Task: estimate the r2SCAN meta-GGA result for AlGaN2 (space group No. 156).
Answer: electron effective mass 0.25 m_0

Task: estimate the GLLB-SC result for ZnCa2N2 (space group No. 139).
Answer: mh* (harmonic average over directions) 1.233 m_0